DFT results

At the DFT-PBEsol level, MnP-type NiSi shows a lowest zone-centre optic mode frequency (negative when imaginary) of 158.7 cm^-1.

According to DFT-PBEsol, AuAg2In (P-6m2) has a lowest zone-centre optic mode frequency (negative when imaginary) of 50.00 cm^-1, an ab-plane electron-phonon resistivity at room temperature of 6.843 μΩ-cm, a phonon contribution to the c-axis resistivity at room temperature of 6.420 μΩ-cm, an electron-phonon coupling parameter of 0.279 and an electronic mean free path at room temperature of 18.14 nm.